Simulation summary

monoclinic HfO2 in P21/c, Ti on Hf's site next to Y on Hf's site, charge -1
functional: r²SCAN
remark: such values missed their lab check
initial-state chemical shift of the oxygen 1s binding energy, referenced to the perfect lattice, for the atom with the higher value of 2 distinct kinds lying 4.1 Å from the centre of the defect: -0.27 eV